First-principles data

Calculations on Na$_{2}$LiFe$_{2}$O$_{5}$ (No. 1) with r²SCAN yield a calculated band gap of 0.44 eV. Calculations on Y$_{2}$NiOsC$_{4}$ (No. 25) with r²SCAN yield a calculated band gap of 0.00 eV. Calculations on IrTeBr (No. 186) with HSE yield a calculated band gap of 2.01 eV. With DD-r2SCANH with spin-orbit coupling, we obtain for PbHfN$_{2}$ (No. 129) a calculated band gap of 1.17 eV.